DFT results

Ba2ZnCdO2Se2 (space group Pm) by MACE-MPA-0 (machine-learned potential) (remark: doubtful: the cell and its end members may not have kept one structure) => enthalpy of mixing ΔH_mix from the Pm end members BaZnOSe and BaCdOSe 8.370 meV atom⁻¹